Calculated properties

[r2SCAN with HSE06 band edges] ScAl7N8 (Cm), Ir on Al's site, an ordered alloy, on the 2a site with 4 N neighbours at a mean 1.91 Å, in the growth that favours it most, with chemical potentials relative to the elements of 0 eV for Ir and -2.23 eV for Al (remark: the host itself is unstable; the chemical potentials are unsure; an unsure finite-size correction; not checked against measurements): formation energy at the VBM for charge state +3 = 0.54 eV, formation energy at the VBM for charge state -3 = 16.79 eV, formation energy at the VBM for charge state -4 = 22.00 eV
[r2SCAN+rVV10 with HSE06 band edges] zinc telluride (ZnTe), bismuth dopant on a tellurium site, at the chemical-potential limit giving the lowest formation energy, Δμ(Bi) = 0 eV, Δμ(Te) = -1.07 eV (elemental references) (remark: not checked against measurements): formation energy at the VBM for charge state +1 = 0.92 eV, formation energy at the VBM for charge state 0 = 1.14 eV, formation energy at the VBM for charge state -1 = 1.80 eV, midgap formation energy = 0.64 eV
[r2SCAN with HSE06 band edges] MgZn7Se8 (F-43m), Pd on Mg's site, an ordered alloy, in the growth that favours it most, with chemical potentials relative to the elements of -0.17 eV for Pd and -2.34 eV for Mg (remark: not checked against measurements): formation energy at the VBM for charge state +2 = 0.88 eV, formation energy at the VBM for charge state +1 = 0.85 eV, formation energy at the VBM for charge state 0 = 1.52 eV, formation energy at the VBM for charge state -1 = 3.07 eV, formation energy at the VBM for charge state -2 = 5.64 eV, midgap formation energy = 1.52 eV
[r2SCAN with HSE06 band edges] orthorhombic silicon carbodiimide nitride (Si2CN4) (Aea2), niobium dopant on a silicon site, μ_Nb − μ_Nb(elemental) = -2.85 eV, μ_Si − μ_Si(elemental) = -2.98 eV (remark: the host itself is unstable; the chemical potentials are unsure; not converged with the cell's size; an unsure finite-size correction; not checked against measurements): formation energy at the VBM for charge state -3 = 17.29 eV
[r2SCAN+rVV10 with HSE06 band edges] alpha-molybdenum(IV) telluride, iridium dopant on a molybdenum site, at the chemical-potential limit giving the lowest formation energy, Δμ(Ir) = -0.79 eV, Δμ(Mo) = -0.69 eV (elemental references) (remark: not checked against measurements): formation energy at the VBM for charge state +1 = 1.23 eV, formation energy at the VBM for charge state 0 = 1.80 eV, formation energy at the VBM for charge state -1 = 2.81 eV, formation energy at the VBM for charge state -2 = 4.16 eV, midgap formation energy = 1.80 eV
[r2SCAN with HSE06 band edges] GaAl7N8 (Cm), interstitial Cr, an ordered alloy, in the growth that favours it most, with chemical potentials relative to the elements of -0.46 eV for Cr (remark: a lower state may be missing; not checked against measurements): formation energy at the VBM for charge state -1 = 13.69 eV, formation energy at the VBM for charge state -2 = 18.53 eV
[DFT-HSE06] B-niobia, tungsten interstitial, atoms exchanged with reservoirs of the pure elements (remark: a lower state may be missing; a hybrid suits this metal reservoir poorly; not checked against measurements): formation energy at the VBM for charge state +2 = -5.15 eV, formation energy at the VBM for charge state 0 = 1.94 eV
[DFT-HSE06] 4H-carborundum (P63mc), vanadium dopant on a carbon site, at the 2a Wyckoff position, CN = 4 (Si), d_avg = 1.89 Å, Δμi = 0 for all exchanged species, referenced to the pure elements (remark: a hybrid suits this metal reservoir poorly; not checked against measurements): formation energy at the VBM for charge state +3 = 2.87 eV, formation energy at the VBM for charge state +2 = 3.49 eV, formation energy at the VBM for charge state +1 = 4.72 eV, formation energy at the VBM for charge state 0 = 6.54 eV